Computed values

When Ga5P3As2 (space group C2) is calculated with DFT (r2SCAN), the directional harmonic mean hole mass ⟨1/m$_{h}$*⟩⁻¹ is 0.189 m₀.

We ran HSE06+D3 on C$_{20}$H$_{8}$Se$_{2}$ (space group P2$_{1}$/c) and found that its average of the 2 shortest interatomic distances from the Se site is 1.902 Å.

We ran r2SCAN+D3(BJ) on C$_{10}$H$_{2}$I$_{2}$O$_{2}$S$_{2}$ (space group P2$_{1}$/c) (under 1.5 GPa) (remark: without LO-TO splitting) and found that its highest phonon wavenumber at q = 0 (without LO–TO splitting) is 3211 cm⁻¹.

When Y$_{3}$GaO$_{6}$ (yttrium gallium oxide) (space group Cmc2$_{1}$) (under 5 GPa) is calculated with DFT (r2SCAN), the electron band mass is 0.50 m₀.

When intermetallic Sc$_{4}$Ir$_{3}$Pd (space group Cmmm) is calculated with PET-OMat-S (machine-learned potential), the Hill-averaged shear modulus G$_{H}$ is 56.52 GPa, the VRH Young's modulus is 149.8 GPa, the Poisson's ratio (Hill) is 0.325, the longitudinal sound velocity v$_{l}$ (polycrystalline) is 4.571 km/s, the aggregate shear-wave velocity V$_{S}$ is 2.328 km/s and the Θ$_{D}$ (elastic) is 301.0 K.

When intermetallic Zr$_{4}$Cr$_{2}$IrRh (space group P4/mmm) is calculated with DFT-PBEsol, the ΔH$_{f}$ is -0.4 eV per atom.

We ran PET-OMat-S (machine-learned potential) on intermetallic Pd$_{6}$CoPtNi$_{4}$ (space group Amm2) and found that its Hill-averaged shear modulus G$_{H}$ is 67.62 GPa, its VRH Young's modulus is 179.4 GPa, its Poisson's ratio (Hill) is 0.326, its longitudinal sound velocity v$_{l}$ (polycrystalline) is 4.780 km/s, its aggregate shear-wave velocity V$_{S}$ is 2.428 km/s and its Θ$_{D}$ (elastic) is 339.4 K.

When ordered PdNiGe$_{0.5}$Si$_{0.5}$ (space group P4mm) is calculated with PET-OMat-S (machine-learned potential), the ΔH$_{f}$ is -0.6 eV per atom.

We ran r2SCAN+D3(BJ) on ordered GaTe$_{0.5}$S$_{0.5}$ (space group P3m1) (P3m1 chemical order, 33% hetero-pairs) and found that its ΔH$_{f}$ is -0.5 eV per atom.

We ran r2SCAN+SOC on Zr$_{2}$WGe$_{6}$ (zirconium tungsten germanide) (space group C222) and found that its mean atomic volume is 17 Å³/atom.

We ran BLYP on U$_{3}$As$_{4}$ (uranium arsenide) (space group I$\bar{4}$3d) and found that its electronic DOS in a window of about ±0.4 eV centered on the Fermi energy is 1.840 states/eV per atom, its spin polarisation in the vicinity of the Fermi level is 79.75 % and its highest spin moment of any atom is 1.931 μ_B. When it is measured, the ordered moment is 1.71 μB (Th3P4 type, for U).

We ran HSE06+D3 on C$_{6}$H$_{10}$Cl$_{4}$N$_{4}$Sn (space group P$\bar{1}$) (under 1 GPa) and found that its longest H–X distance (X = first-shell neighbor) is 1.078 Å and its ΔV/V$_{0}$ is -8.441 %.

When HfV6Mn2 (space group C2/m) is calculated with hybrid DFT (HSE06), the theoretical band gap is 0.0 eV.

When Ni1 O2 Sb1 (space group C222$_{1}$) (magnetic moments reversed on every other (100) plane) is calculated with DFT (LDA) (remark: doubtful: it includes the strain energy of another functional's geometry), the E − E(FM start) is 21.20 meV per Ni atom.

When CuFeSb (space group P4/nmm) is calculated with DFT-PBEsol (remark: without LO-TO splitting), the highest phonon wavenumber at q = 0 (without LO–TO splitting) is 253 cm⁻¹.

When NiAgF$_{4}$ (nickel silver fluoride) (space group Cmmm) is calculated with hybrid DFT (HSE06), the ΔH$_{f}$ is -1.8 eV per atom.